Computed values

Formula; Symmetry; Functional; Average volume per atom [Å^3/atom]
Rb2Ba3Sr8Te12; R-3m; vdW-DF-cx; 38.8